DFT results

compound, symmetry, theory, density [g/cm³], energy above competing phases [meV/atom], cohesive energy [eV/atom], states at Fermi level [per eV per atom], lab value
rhombohedral HgAg17Pt9, R3m, r2SCAN, 14.18, 11, 3.77, 0.37, -
D019 ZrNi3, P63/mmc, r2SCAN, 8.65, -32, 5.35, 0.33, density = 8.3 g/cm³